Calculated properties

We ran PBE on MgZnSe2 (R3m) (+3% uniaxial strain along [0001]) and found that its calculated minimum vertical band gap is 1.463 eV.
We ran PBE0 on Al2InYO6 (No. 155) and found that its calculated minimum vertical band gap is 4.527 eV.